Calculations on near-interface H interstitial in the m-HfO<sub>2</sub>(001)/a-SiO<sub>2</sub> stack (0.6 Å into the monoclinic HfO2 from interface 2, bonded to 1 O at charge +2, bonded to 1 Hf + 1 Si at charge -1) with TASK (remark: one site in one model; its depth differs with its charge; the same calculation in HSE06 missed its lab check) yield a Fermi level above the monoclinic HfO<sub>2</sub> VBM at which charge states +1 and -1 have equal formation energy of 3.52 eV.